First-principles data

| Formula | Symmetry | Method | Result |
|---|---|---|---|
| Au1 Gd1 In1 | P-62m, #189 | r²SCAN | largest atomic moment 7.13 μB; magnetisation 0.00 T; size of the spin polarisation at Fermi level 0.0 % |
| Cu1 O3 Rb3 | P-62m, #189 | r²SCAN | energy of formation -1.1 eV/atom |
| Br1 I1 Nb1 S2 | P-1, #2 | r2SCAN+rVV10 | volume 27 Å³/atom |
| Pt3 Sn3 Th2 Zr1 | Cm, #8 | r²SCAN | density 11.20 g/cm³; cohesive energy 6.07 eV/atom |